r²SCAN gives TaW5Mo3 (P-1) a resistivity–mean free path product along the worst axis of 11.6 ×10⁻¹⁶ Ω m². HSE gives SrCaCuSb2 (Cmc21) a computed VBM–CBM gap of 0.00 eV. r²SCAN predicts that GdRe4Si2 (Pnnm) has a volume of 16.1 Å^3/atom. r²SCAN+rVV10 gives Na3CrV2Te6 (C2/m) an ωp of 0.98 eV, a Fermi velocity vF (rms) of 1.72 ×10⁵ m/s, a resistivity–mean free path product (ρλ) of 104 ×10⁻¹⁶ Ω m², a minimum plasma frequency of 0.45 eV, a largest intraband plasma frequency of 1.20 eV and a ρλ along the most favorable axis of 66.7 ×10⁻¹⁶ Ω m².